When ZnTiF₆ (zinc hexafluorotitanate) [P1̄] is calculated with DFT-r2SCAN (remark: doubtful: it includes the strain energy of another functional's geometry), the formation energy per atom is -3.29 eV per atom.